DFT results

## an adlayer of atomic F on N-terminated ε-TaN(10-11), 1.12 nm² cell
RPBE//rev-vdW-DF2 results
remark: not checked against measurements; the surface itself rearranges; at best metastable in rev-vdW-DF2; lies above a mixture of thinner and denser layers in rev-vdW-DF2; may be far too high, as forms that rebuild the surface were set aside
average formation energy per adsorbate at a coverage of 18.8 nm⁻², relative to gas-phase F2: -3.13 eV

## overlayer of CN on Al-terminated Al3Ti(110), periodic surface cell of 1.4 square nanometres
rev-vdW-DF2 results
remark: not checked against measurements; the surface itself rearranges
average formation energy per adsorbate at a coverage of 2.9 nm⁻², relative to gas-phase CH4, NH3 and H2: 1.81 eV
average formation energy per adsorbate at a coverage of 4.3 nm⁻², relative to gas-phase CH4, NH3 and H2: 1.82 eV

## C5H4CH3(ads) layer on the Ir(211) slab, periodic surface cell of 1.09 square nanometres
RPBE//rev-vdW-DF2 results
remark: not checked against measurements
mean energy of formation per adsorbate from CH4(g) and H2(g) at 0.9 per nm²: 5.60 eV
mean energy of formation per adsorbate from CH4(g) and H2(g) at 1.8 per nm²: 5.79 eV
mean energy of formation per adsorbate from CH4(g) and H2(g) at 2.7 per nm²: 6.23 eV

## overlayer of N(CH3)2 on Si-terminated Mo5Si3(110), periodic surface cell of 1.01 square nanometres
RPBE//rev-vdW-DF2 results
remark: not checked against measurements
average formation energy per adsorbate at a coverage of 1.0 nm⁻², relative to gas-phase CH4, NH3 and H2: 1.82 eV
average formation energy per adsorbate at a coverage of 2.0 nm⁻², relative to gas-phase CH4, NH3 and H2: 2.10 eV
average formation energy per adsorbate at a coverage of 3.0 nm⁻², relative to gas-phase CH4, NH3 and H2: 2.04 eV
average formation energy per adsorbate at a coverage of 4.0 nm⁻², relative to gas-phase CH4, NH3 and H2: 2.27 eV
average formation energy per adsorbate at a coverage of 5.0 nm⁻², relative to gas-phase CH4, NH3 and H2: 2.46 eV
average formation energy per adsorbate at a coverage of 6.0 nm⁻², relative to gas-phase CH4, NH3 and H2: 3.01 eV

## F-covered CoSi2(110) surface with Co/Si termination (atomic F adlayer), periodic surface cell of 1.21 square nanometres
r2SCAN+rVV10//rev-vdW-DF2 results
remark: not checked against measurements; the surface itself rearranges; lies above a mixture of thinner and denser layers in rev-vdW-DF2
average formation energy per adsorbate at a coverage of 7.4 nm⁻², relative to gas-phase F2: -4.04 eV

## (0001) facet of Ti5Si3, Si/Ti-terminated, with adsorbed OH, periodic surface cell of 1.44 square nanometres
rev-vdW-DF2 results
remark: not checked against measurements
mean energy of formation per adsorbate from H2O(g) and H2(g) at 2.1 per nm²: -2.34 eV
mean energy of formation per adsorbate from H2O(g) and H2(g) at 4.2 per nm²: -1.78 eV
mean energy of formation per adsorbate from H2O(g) and H2(g) at 6.3 per nm²: -1.51 eV

## N-covered CoAl(110) surface with Al/Co termination (atomic N adlayer), periodic surface cell of 0.91 square nanometres
optB88-vdW//rev-vdW-DF2 results
remark: not checked against measurements; the surface itself rearranges; lies above a mixture of thinner and denser layers in rev-vdW-DF2
average formation energy per adsorbate at a coverage of 8.8 nm⁻², relative to gas-phase N2: -0.33 eV

## an adlayer of atomic P on Si-terminated tetragonal MoSi2(112), 1.24 nm² cell
RPBE//rev-vdW-DF2 results
remark: not checked against measurements; the surface itself rearranges; lies above a mixture of thinner and denser layers in rev-vdW-DF2; may be far too high, as forms that rebuild the surface were set aside
mean energy of formation per adsorbate from PH3(g) and H2(g) at 12.1 per nm²: -0.02 eV

## C2H5* on W(110), periodic surface cell of 1.14 square nanometres
optB88-vdW//rev-vdW-DF2 results
mean energy of formation per adsorbate from CH4(g) and H2(g) at 8.8 per nm²: 1.32 eV

## an adlayer of CN on Ni/Si-terminated NiSi(111), 1.16 nm² cell
rev-vdW-DF2 results
remark: not checked against measurements
average formation energy per adsorbate at a coverage of 0.9 nm⁻², relative to gas-phase CH4, NH3 and H2: 2.06 eV
average formation energy per adsorbate at a coverage of 3.5 nm⁻², relative to gas-phase CH4, NH3 and H2: 2.20 eV
average formation energy per adsorbate at a coverage of 5.2 nm⁻², relative to gas-phase CH4, NH3 and H2: 2.28 eV
average formation energy per adsorbate at a coverage of 6.0 nm⁻², relative to gas-phase CH4, NH3 and H2: 2.40 eV
average formation energy per adsorbate at a coverage of 6.9 nm⁻², relative to gas-phase CH4, NH3 and H2: 2.50 eV

## CH2CHCH2* on Mo(111), periodic surface cell of 1.2 square nanometres
RPBE//rev-vdW-DF2 results
remark: a forced packing, past saturation
mean energy of formation per adsorbate from CH4(g) and H2(g) at 6.7 per nm²: 3.89 eV

## NH-covered Al-terminated γ-TiAl(110), periodic surface cell of 1.37 square nanometres
rev-vdW-DF2 results
remark: not checked against measurements
mean energy of formation per adsorbate from NH3(g) and H2(g) at 0.7 per nm²: -1.08 eV
mean energy of formation per adsorbate from NH3(g) and H2(g) at 2.2 per nm²: -1.07 eV
mean energy of formation per adsorbate from NH3(g) and H2(g) at 4.4 per nm²: -1.06 eV
mean energy of formation per adsorbate from NH3(g) and H2(g) at 6.6 per nm²: -1.00 eV
mean energy of formation per adsorbate from NH3(g) and H2(g) at 8.8 per nm²: -0.97 eV